Crystal & System & Method & Remark & log10 uptake rate on Mo(110) minus log10 uptake rate on SiO2 at 150 °C & log10 uptake rate on Mo(110) minus log10 uptake rate on SiO2 at 250 °C \\
\hline
clean Mo(110) vs. amorphous SiO2 with 4.1 OH/nm² & initial uptake of tetrakis(dimethylamido)molybdenum after the inhibitor (dimethylamino)trimethylsilane (100 Pa; a full layer wherever it stays), at 10 Pa precursor & transition-state theory on rev-vdW-DF2//r2SCAN+rVV10 (no better than guessing on published processes) & this method missed its lab check on sticking probabilities; first steps on ideal surfaces, not a film's selectivity; one patch of a glass that a learned potential made; the slab has a lower form; this approach missed its lab check on selectivity; uptake on Mo(110) may be too high; uptake on SiO2 is rough & 18.6 & 15.0 \\